At the r²SCANh level, Mg3Hg2Se5 in I-4m2 shows a magnetization M of 0.00 μ_B/atom.